DFT results

- Ti2TaAlC2 (P3m1): MACE-MPA-0 (machine-learned potential) heat of formation -0.78 eV/atom
- Ni2GaZn (P63/mmc): vdW-DF2 heat of formation -0.18 eV/atom